| Compound | Method | Remark | Minimum activation energy for surface diffusion by hopping [eV] |
|---|---|---|---|
| single W adatom on the W/Ru(0001) surface alloy with 25% W in the top layer | RPBE | not checked against measurements; the added element's arrangement is assumed | 0.983 |
| atomic Sn on a single ZrS₂ sheet (1T polytype, isolated adatom) | PBEsol | the same calculation in r2SCAN+rVV10 missed its lab check on barriers | 0.459 |
| single Co adatom on a single pseudomorphic layer of Ru on Pt(111) | PBEsol | not checked against measurements; the added element's arrangement is assumed | 0.441 |
| adsorbed W monomer on a pseudomorphic Rh double layer on Ir(111) | r2SCAN+rVV10 | not checked against measurements; the slab's magnetism may be an artefact; the added element's arrangement is assumed | 0.525 |